Computed values

When TiZn3Ga3 [#166] is calculated with r²SCAN, the average QTAIM charge of Ti is 1.19 e, the average QTAIM charge of Zn is -0.13 e and the average QTAIM charge of Ga is -0.26 e.

We ran r²SCAN on CsK2ZnH5 [I4/mcm] and found that its average QTAIM charge of Cs is 0.76 e, its average QTAIM charge of K is 0.81 e, its average QTAIM charge of Zn is 0.60 e and its average QTAIM charge of H is -0.60 e.

We ran r2SCAN+rVV10 on Rb2NaAsCl6 [#87] and found that its average QTAIM charge of Rb is 0.88 e, its average QTAIM charge of Na is 0.88 e, its average QTAIM charge of As is 1.39 e and its average QTAIM charge of Cl is -0.67 e.

When TiNbSe4 [#10] is calculated with r2SCAN+rVV10, the average QTAIM charge of Ti is 1.66 e, the average QTAIM charge of Nb is 1.66 e and the average QTAIM charge of Se is -0.83 e.

We ran r²SCAN on YNiIn6 [#123] and found that its average QTAIM charge of Y is 1.58 e, its average QTAIM charge of Ni is -0.54 e and its average QTAIM charge of In is -0.17 e.

We ran r2SCAN+rVV10 on Cs4MgCl6 [#167] and found that its average QTAIM charge of Cs is 0.86 e, its average QTAIM charge of Mg is 1.74 e and its average QTAIM charge of Cl is -0.86 e.

We ran r²SCAN on RhPtZn [#8] and found that its average QTAIM charge of Rh is -0.09 e, its average QTAIM charge of Pt is -0.49 e and its average QTAIM charge of Zn is 0.59 e.

When Ni2PdZn8 [#65] is calculated with r²SCAN, the average QTAIM charge of Ni is -0.41 e, the average QTAIM charge of Pd is -0.81 e and the average QTAIM charge of Zn is 0.20 e.

We ran r²SCAN on La3Ni8Al [#160] and found that its average QTAIM charge of La is 1.15 e, its average QTAIM charge of Ni is -0.51 e and its average QTAIM charge of Al is 0.67 e.

When C7H8N6O2S [#2] is calculated with r2SCAN+rVV10, the average QTAIM charge of C is 0.61 e, the average QTAIM charge of H is 0.21 e, the average QTAIM charge of O is -0.51 e, the average QTAIM charge of N is -0.86 e and the average QTAIM charge of S is 0.25 e.

When C7H6Cu2I2N2 [#14] is calculated with r2SCAN+rVV10, the average QTAIM charge of Cu is 0.40 e, the average QTAIM charge of C is 0.26 e, the average QTAIM charge of N is -1.32 e, the average QTAIM charge of H is 0.14 e and the average QTAIM charge of I is -0.42 e.

When V3Ru4Ge [R-3m] is calculated with r²SCAN, the average QTAIM charge of V is 1.12 e, the average QTAIM charge of Ru is -0.88 e and the average QTAIM charge of Ge is 0.15 e.